[AuI3]²⁻ dissolved in water (trigonal planar, singlet) was studied in ωB97M-V/SMD//B3LYP-D4 with no outer waters, where its min. Au-I Wiberg bond order (WBO) equals 0.20 and its largest WBI among the Au–I bonds equals 0.35.